Simulation summary

With DFT-HSE06, we obtain for an O vacancy holding one H in amorphous InGaZnO4 of low density (5.53 g/cm³) (mean over 3 sites with 1 Ga + 2 Zn around the site) (remark: a learned potential made the glass; not checked against measurements; the RPA puts such levels lower in energy; some of its traps are shallow in r2SCAN, and may ionise in a larger cell) an E_CBM - E(1+/1-) of -0.86 eV and a trap depth below EC of the (+1/-1) level, after any downhill migration hop in each charge state of -0.88 eV.